First-principles data

According to PBEsol on HSE06 bands + spin-orbit coupling, orthorhombic AlInN2 [No. 26] has an electron mobility (directional average, 300 K) of 744.7 cm²/Vs and a Tr(μ_h)/3 at room temperature of 44.23 cm²/Vs.
At the DFT (PBEsol) level, 211 MAX phase Zr2AlC shows a near-Fermi-level density of states (DOS, window half-width ≈ 0.2 eV) of 0.331 states/eV per atom.
According to DFT (r2SCAN), cubic CoInSb [No. 216] has a V/N of 19.4 A^3/atom.
According to DFT (r2SCAN), CoAl4 [I4/mmm] has an intrinsic resistivity at 300 K of 8.0 μΩ·cm.
At the DFT (r2SCAN) level, monoclinic BaAg2SiS2Te2 [No. 5] (+0.8% (001) biaxial strain) shows a V/N of 28.0 A^3/atom.
According to PET-OMat-S (machine-learned potential), orthorhombic Ag2CdSiSe4 [No. 31] has a formation energy per atom of -0.37 eV per atom.
At the r2SCAN+SOC level, tetragonal IrNiCu [No. 107] (at p = 10 GPa) shows a V/N of 11.7 A^3/atom.
At the DFT (PBEsol) level, Ti3Te [Pm-3m] shows a V/N of 17.0 A^3/atom.